compound & symmetry & case & measured & theory & remark & result \\
\hline
Mg3H2Cl4 & I4/mmm & neutral Mg vacancy (6-fold site), 36-atom cell & - & GGA-PBEsol & doubtful & maximum local spin moment 0.651 Bohr magnetons \\
Sn$_3$S$_2$Se$_4$ & Cm, monoclinic & two-dimensional crystal, 2-layer & - & r²SCAN+D3(BJ) & doubtful & electron affinity (EA) 5.18 eV \\
B1 lead sulfide & - & selenium incorporated on the sulfur sublattice (Se$_{\mathrm{S}}$), 1/16 substitution & undoped PbS (Fm-3m): band gap 0.42 eV (300 K) & HSE06@PBE & - & computed largest energy gap near the Fermi level 0.789 eV; computed highest occupied to lowest unoccupied eigenvalue gap 0.789 eV \\
CuAsN$_2$(110) slab & I$\bar{4}$2d, tetragonal & 4.8 Å thick film & - & LDA & - & E$_{surf}$ 1.04 J m⁻² \\
Na2BiSbO4 & C2 & - & - & r²SCAN & - & harmonic mean of the directional hole effective masses 1.046 m_0 \\
ordered Hf$_{0.5}$Zr$_{0.5}$O$_2$ & P2$_1$/c, monoclinic & - & - & LDA & - & a 5.769 angstrom; lattice constant b 4.798 angstrom; c 5.768 angstrom; density 7.513 g/cm^3; average nearest-neighbor distance 2.065 angstrom; conventional-cell β 112.5 ° \\
HfSeTe & P3m1, trigonal & neutral hafnium-site vacancy (V$_{\mathrm{Hf}}$), relative to the pure elements, supercell of 27 atoms & - & r²SCAN+D3(BJ) & - & formation energy 5.34 eV \\
CdIrO3 & Cmcm & - & - & LDA & - & net magnetic moment μ 0.00 μ_B/atom \\
Li$_4$GeSiS$_6$(010) slab & Cm, monoclinic & 11.8 Å thick film & - & GGA-PBEsol & - & electron affinity (EA) 3.60 eV \\
ReMo$_4$ & C2/m, monoclinic & - & - & GGA-PBEsol & - & average DOS within approximately ±0.2 eV of the Fermi level 0.828 states/eV per atom \\
La$_4$N$_2$S$_3$ & Pnnm, orthorhombic & - & - & r²SCAN+D3(BJ) & - & enthalpy of formation -2.29 eV/atom \\
Zn$_3$HgCdS$_5$(11$\bar{2}$0) slab & R3m, rhombohedral & 5.9 Å thick film & - & GGA-PBEsol & - & E$_{surf}$ 0.40 J m⁻² \\
Bi3SbTe6 & - & neutral Bi-on-Te antisite (site 2 of 6) in a sheet, 20-atom cell & - & GGA-PBEsol & - & out-of-plane distance between the outermost atoms 7.604 angstrom; average outward breathing displacement of the defect's nearest neighbours -0.055 angstrom; largest atomic shift in the host crystal 0.086 angstrom \\
bismuth sulfoiodide(010) slab & Pnma, orthorhombic & 8.3 Å thick film & - & PET-OMat-S+D3(BJ) (machine-learned potential) & - & E$_{surf}$ 0.44 J m⁻² \\
AuCuAl4 & Cmme & (110) surface, 8.8 Å film & - & GGA-PBEsol & - & E$_{surf}$ 1.04 J m⁻² \\
Li2AgAl & F-43m & (110) surface, 4.4 Å film & - & GGA-PBE & doubtful: it includes the strain energy of another functional's geometry & E$_{surf}$ 0.85 J m⁻² \\